Simulation summary

compound & space group & theory & result \\
\hline
Ga2 Pd5 Y1 & Immm & DFT-r2SCAN & abs. cross section per particle volume (small sphere in water, 400–700 nm) 17 μm²/μm³; abs. cross section per particle volume (small sphere in water, 700–1350 nm) 4.6 μm²/μm³ \\
AuSnP2 & C2/m & DFT-r2SCAN & worst-axis ρ0λ 26.2 ×10⁻¹⁶ Ω m² \\